When CrP2O7 [P21] is calculated with r2SCAN+U and HSE06, the elastic tensor component C46 is -22.0 GPa.